Calculated properties

[DFT (LDA)] Ni2CuIn2 in P3m1: density of states within about 0.2 eV of the Fermi level = 0.579 states/eV per atom
[MS-PBEl] YSc2Pd4In in R-3m, (10-10) surface, 6.7 Å film: density of states within about 0.2 eV of the Fermi level = 0.699 states/eV per atom
[vdW-DF3-opt2] AgCu₃ in P4/nmm: density of states within about 0.2 eV of the Fermi level = 0.293 states/eV per atom
[BEEF-vdW] Hf2Au3Cu, (110) film, about 7 Å thick: density of states within about 0.2 eV of the Fermi level = 0.544 states/eV per atom